Computed values

According to HSE06 on r²SCAN geometries, an O atom (bonded to 3 Ga; 2.69 Å from the defect) at interstitial H (charge -1; as a hydroxyl; nearest metals Ga at 2.6 Å, Zn at 2.7 Å, Ga at 3.1 Å, Ga at 3.2 Å and Ga at 3.3 Å) in amorphous GaZnO_x (Ga/Zn = 5/1) (remark: such values missed their lab check; a learned potential made the glass; metals trap two of the electrons, and in HSE06 such forms are almost never as stable as charge +1; includes a lasting rearrangement of the glass) has a C_Q(¹⁷O) of 4.80 MHz.
According to HSE06 on r²SCAN geometries, an In atom (neighbours O at 2.03, 2.11, 2.12, 2.28 and 2.32 Å; nearest metal Ga at 2.98 Å; 2.58 Å from the defect) at an O vacancy (charge +2; the missing O was bonded to 2 In and 2 Zn; nearest metals In at 2.0 Å, Zn at 2.5 Å, In at 2.6 Å, Zn at 3.1 Å and Zn at 3.3 Å) in InGaZnO4 (amorphous, low density, 5.53 g/cm³) (remark: such values missed their lab check, which had only other elements; a learned potential made the glass; includes a lasting rearrangement of the glass) has a ¹¹⁵In quadrupole coupling C_Q (eQV_zz/h) of 474 MHz and an asymmetry ηQ of the quadrupole coupling tensor of 0.07.
According to LC-ωPBE-D3(BJ)/SMD//B3LYP-D4, the attack of water that breaks the Si–Si bond of the SiGe cluster model SiH2(OH)-Si(SiH3)(GeH3)2 in the aqueous phase (3 further explicit waters, in pure water, direct path with no adduct) (remark: this method missed its lab check) has a reactant-complex free energy at 25 °C, referenced to the free reactants of 15.0 kJ/mol, a Gibbs energy of the first transition state relative to the separated reactants (Si-O forms, Si-Si breaks and 2 H transfers, 25 °C) of 94.4 kJ/mol, a Gibbs energy with respect to the infinitely separated reactants of the intermediate with the bond cleaved and a new group attached to the centre at 25 °C of 75.9 kJ/mol, a free energy of the hydrogen-transfer transition state TS2 with respect to the isolated reactants at 25 °C of 71.2 kJ/mol and a G(product complex) − G(separated reactants) at 25 °C of -62.0 kJ/mol.
At the LAK on r²SCAN geometries level, an O atom (bonded to 3 In and 1 Zn; 3.63 Å from the defect) at an O vacancy (charge +2; the missing O was bonded to 1 In and 3 Zn; nearest metals Zn at 2.2 Å, In at 2.3 Å, Zn at 2.5 Å, Zn at 2.5 Å and Zn at 3.4 Å) in amorphous InGaZnO_x (In/Ga/Zn molar ratio 3/1/2) (remark: such values missed their lab check; a learned potential made the glass) shows a C_Q(¹⁷O) of 1.32 MHz.
According to r²SCAN+rVV10, aluminum-doped ZrO2, antipolar orthorhombic phase (Pbca), 6.25% of cation sites doped, 1.56% of oxygen sites vacant as compensation (clamped to the polar phase's (001) plane at -2% biaxial strain, in its own lowest orientation, one quasi-random Zr30Al2O63 cell) has an Al effective coordination number of 4.8, an average bond length of Al of 1.909 Å, a Zr effective coordination number of 6.7, an average bond length of Zr of 2.143 Å, an O effective coordination number of 3.3 and an average bond length of O of 2.123 Å.
At the DFT-r2SCAN level, non-defect In-O bond near the interface of a-InGaZnO4 covered by a-Al2O3 (3.3 Å into the amorphous InGaZnO4 from interface 2, total charge 0, reaction: In-O + H2O → In-OH + H-O) (remark: one path at one site in one model; may include a change elsewhere in the stack; not checked against measurements) shows an EIS − E(site⁰) − E(H2O, gas) of -0.39 eV and a saddle-point energy relative to the neutral site and H2O at infinite separation of 0.17 eV.
At the ωB97M-V//r²SCAN+rVV10 level, the reaction C3H8(g) → CH(CH3)2* + H* (dissociative adsorption) at two neighbouring atoms of a step's edge (bare Si and bare Si) on otherwise hydrogen-covered (000-1) face of 4H-SiC with bilayer steps (2.62 nm² cell) (remark: r2SCAN+rVV10 missed its lab check on barriers; a spin crossing wasn't calculated; a structure isn't fully relaxed) shows an Ea (relative to the adsorbed state) of 0.80 eV and a ΔE‡_overall, largest rise from any state to a subsequent one of 0.80 eV.
According to harmonic transition-state theory on r²SCAN+rVV10//rev-vdW-DF2, the reaction CH3C* → CH2C* + H* on Si-terminated C54-TiSi2(111) (remark: the same calculation in rev-vdW-DF2 missed its lab check on barriers) has a log10 of the forward rate constant in s⁻¹ at 200 °C of 6.0, a log10 of the forward rate constant in s⁻¹ at 300 °C of 7.1, a log10 of the forward rate constant in s⁻¹ at 400 °C of 7.8 and a log10(k_rev/s⁻¹) at 300 °C, per site at unit coverages of 9.0.
At the r²SCAN with a full core hole level, an O atom (neighbours Ga at 1.90 Å (which has 4 O), In at 2.24 Å (5 O), In at 2.24 Å (6 O), In at 2.30 Å (6 O)) in amorphous In-Ga oxide (In:Ga = 3:1) (defect-free, quenched sample 2, 1 eV broadening, energy scale calibrated to ZnO's measured peak) (remark: such values missed their lab check; a learned potential made the glass) shows an oxygen K-edge photoabsorption onset (defined by σ reaching 0.25 Mb) of 532.20 eV, a centroid energy of the O K-edge absorption spectrum between 528 and 548 eV of 538.13 eV, a photon energy of the 1st of 2 absorption maxima at the oxygen K edge of 534.2 eV and an absorption peak position E_peak at the O K edge (peak 2 of 2) of 539.0 eV.
According to HSE06-D3//r²SCAN+rVV10, HfCp(NMe2)3 adsorbed on bare α-quartz SiO2(0001), closed by siloxane bridges (coverage 0.70 per nm², intact) (remark: not checked against measurements) has an adsorption energy, defined as E(adsorbate/surface) − E(surface) − E(free adsorbate) of -0.81 eV.
According to binary-encounter-Bethe (BEB) theory on Hartree-Fock orbitals with an ωB97M-V threshold, gaseous YCl3(PH3) (name: trichloro(phosphine)yttrium) (remark: not checked against measurements; Hartree-Fock's electronic state may differ from DFT's) has a total electron ionization cross section at 100 eV of 16.9 Å², a total electron ionization cross section at 200 eV of 13.0 Å², a total electron ionization cross section at 500 eV of 7.43 Å² and a total electron ionization cross section at 1000 eV of 4.45 Å².
According to ωB97M-V//ωB97X-D3(BJ), the reaction of RhCl(CO)2 with SiHCl3 to form Rh(SiCl3)(CO)2 and HCl in the gas phase (remark: not checked against measurements) has a 298 K reaction enthalpy of 5.6 kJ/mol, a reaction Gibbs free energy (T = 100 °C, p = 1 bar) of 15.7 kJ/mol, a reaction Gibbs free energy (T = 200 °C, p = 1 bar) of 19.0 kJ/mol, a reaction Gibbs free energy (T = 300 °C, p = 1 bar) of 22.2 kJ/mol and a reaction Gibbs free energy (T = 400 °C, p = 1 bar) of 25.5 kJ/mol.
According to RPBE ΔSCF on r²SCAN+rVV10 geometries, a surface Ti atom (bonded to 5 N, and to N of the adsorbate; 0.1 Å below the adsorbate-free surface's top heavy atom; one of 2 alike) beside the adsorbed product of the step Hf(NEtMe)4 → Hf(NEtMe)3* + NEtMe* on bare TiN (100) substrate (coverage 0.86 per nm²) (remark: its lab check passed, but had no case like this; its calibration, in a metal, may not carry over; the product may have lower forms) has an EB(Ti 2p3/2) (EF = 0, calibrated to one experimental line) of 454.64 eV.
At the LAK on r²SCAN geometries level, an O atom (bonded to 1 In, 1 Ga and 2 Zn; 2.72 Å from the defect) at interstitial H (charge +1; as a hydroxyl; nearest metals Zn at 2.2 Å, Zn at 2.3 Å, Zn at 2.4 Å, In at 2.8 Å and In at 2.9 Å) in amorphous In-Ga-Zn oxide (In:Ga:Zn = 5:1:6) (remark: such values missed their lab check; a learned potential made the glass) shows a C_Q(¹⁷O) of -2.27 MHz.
At the transition-state theory on optB88-vdW//r²SCAN+rVV10 level, HfI4 adsorbed on clean Co(0001) (0.84 nm² cell, gas at 10 Pa) (remark: not checked against measurements) shows a base-10 logarithm of the equilibrium fractional coverage of the intact adsorbate at 250 °C, without reactions of 0.0.
According to r²SCAN+rVV10 with PBEsol's Born charges and ε∞, rutile-phase TiO2 with 1 substitutional Si on the Ti sublattice per 16-formula-unit supercell (stress-free, space group Fmmm, the ideal rutile cell's axes a ≤ b, single domain at 0 K and fixed strain) (remark: this method missed its lab check; functionals disagree on whether it's polar; undoped rutile TiO2 comes out much too soft) has a lowest principal static dielectric constant of 145, a second-largest principal static dielectric constant of 150 and a largest principal static dielectric constant of 379.
At the scalar-relativistic PBE0 level, the isolated neutral B–Mo diatomic system (lowest electronic state found, head-on collision, by centre-of-mass energy) (remark: not checked against measurements) shows an internuclear separation at closest approach for E = 1000 eV of 0.3789 Å and an internuclear separation at closest approach for E = 3000 eV of 0.2359 Å.
At the DD-PBE0 on HSE06 geometries level, As substituting for O in wurtzite zinc monoxide (P63mc) (charge +1, spin 1, about C1 symmetry, nucleus: As with 4 Zn at 2.35 to 2.47 Å, part of the defect and with the most spin) shows a ⁷⁵As nuclear quadrupole coupling constant of -299 MHz and an integrated spin magnetization in the atom's Voronoi volume of 1.104 electrons.
At the HSE06 on r²SCAN geometries level, an O atom (bonded to 3 In and 1 Ga; 3.73 Å from the defect) at interstitial H (charge -1; as a hydroxyl; nearest metals Zn at 2.4 Å, Zn at 2.5 Å, In at 2.8 Å, In at 2.9 Å and In at 2.9 Å) in amorphous InGaZnO_x (In/Ga/Zn molar ratio 2/2/1) (remark: such values missed their lab check; a learned potential made the glass; metals trap two of the electrons, and in HSE06 such forms are almost never as stable as charge +1; includes a lasting rearrangement of the glass) shows a C_Q(¹⁷O) of 1.17 MHz.
According to r²SCAN+rVV10//rev-vdW-DF2, the surface step MoF5* + SiCl3* → MoF4* + SiCl3F* on the silicon-terminated (112) face of tetragonal MoSi2 (remark: the same calculation in rev-vdW-DF2 missed its lab check; a lower path, on which other bonds change too, may exist; further bonds break past the saddle) has an E_act vs. separately adsorbed reactants of 1.35 eV.
At the ωB97M-V//ωB97X-D3(BJ) level, the gas-phase dissociative electron attachment e⁻ + CuCp(thf) → CuCp⁻ + THF (thf: tetrahydrofuran) (remark: not checked against measurements; a structure keeps a stray imaginary mode) shows a thermochemical threshold at 0 K of 0.33 eV.
According to harmonic transition-state theory on optB88-vdW//rev-vdW-DF2, the reaction Ir(CF3C(O)CC(CF3)O)(CO)2* → Ir(CO)2* + CF3C(O)CC(CF3)O* on Ir(111) (remark: the same calculation in rev-vdW-DF2 missed its lab check on barriers; the barrier may be far too high, as the path may not begin at the reactant's lowest pose) has a log10 of the forward rate constant in s⁻¹ at 200 °C of 8.5, a log10 of the forward rate constant in s⁻¹ at 300 °C of 9.4, a log10 of the forward rate constant in s⁻¹ at 400 °C of 10.0 and a log10(k_rev/s⁻¹) at 300 °C, per site at unit coverages of 8.5.
According to optB88-vdW//rev-vdW-DF2, the reaction Al(CH3CH(CH2)CH3)3Br* → Al(CH3CH(CH2)CH3)2Br* + CH3CH(CH2)CH3* on Al-terminated γ-TiAl(110) (remark: this method puts whole depositions too far uphill) has an energy of reaction with all species adsorbed separately of -0.17 eV.
According to ωB97M-V/SMD//B3LYP-D4 with no outer waters, aqueous [CeF6]²⁻ (octahedral, singlet) has a HOMO eigenvalue of -11.858 eV, a lowest unoccupied MO energy (orbital may be spatially diffuse) of -0.401 eV, an implicit solvation energy of -788.1 kJ/mol and an electric dipole moment μ (centre-of-mass origin) of 0.03 D.